[HISS] C on Si's site near the interface of SiO2 on the polar faces of 4H-SiC (model 3), 1.6 Å into the 4H-SiC from interface 2, the C face, (000-1), of 4H-SiC against SiO2, at a site bonded to 4 C (remark: one site in one model; one charge is only metastable; includes a wider rearrangement of the stack; the same calculation in HSE06 missed its lab check): 0/-2 CTL referenced to the 4H-SiC VBM = 3.82 eV